Calculated properties

Formula & Case & Theory & Remark & Result \\
\hline
NH3* → NH2* + H* on Ir(111) precovered with 13.6 F/nm² & simulation cell of 1.03 nm² in the surface plane & harmonic transition-state theory on RPBE//rev-vdW-DF2 & any barrier to entering the layer is left out & log10 of the reaction probability per collision from the gas (300 °C, if the layer doesn't block it) -4.1 \\
perovskite phase of SrHfO3 & biaxially strained (111) film, ε = +2%, space group P21/c & r²SCAN+rVV10 & not checked against measurements & strain energy relative to the stress-free cell 49.5 meV per formula unit; mean in-plane stress (positive if tensile) 6.0 GPa \\
gas-phase reaction Te(SMe)2 → Te(SMe) + SMe & - & PBE0-D3(BJ) & - & Te-S distance to the leaving ligand in the reactant 2.368 Å; total Wiberg-Mayer bond order to the leaving ligand 0.98; relaxed force constant of the bond that breaks 195 N/m; Bader charge on the leaving ligand in the reactant -0.26 e; electronic dissociation energy to unrelaxed fragments 227 kJ/mol \\
reaction Si2H6* → 2 SiH3* on Si-terminated tetragonal WSi2(112) & - & optB88-vdW//rev-vdW-DF2 & not checked against measurements & reaction energy (each species adsorbed separately) -1.35 eV \\